Calculated properties

ZnTe (zinc telluride), Sn at the Zn position, 1 in every 16 substituted by SevenNet-l3i5 (machine-learned potential) -> substitutional energy 0.95 eV
Zr₃Pd₂Zn [P4mm], In at the Pd position (13-fold site), 1 in every 8 substituted by TM (remark: doubtful: it includes the strain energy of another functional's geometry) -> substitutional energy 1.25 eV